Computed values

At the r2SCAN+rVV10 level, monoclinic (P21/c) ZrO2 with Al on 12.5% of the cation sites and compensating vacancies on 3.12% of the O sites (clamped to the polar phase's (001) plane at -2% biaxial strain, in its own lowest orientation, one quasi-random Zr28Al4O62 cell) shows an average dynamical charge of Al, Born (transverse) of 3.42 e, an average dynamical charge of Zr, Born (transverse) of 5.19 e and an average dynamical charge of O, Born (transverse) of -2.57 e.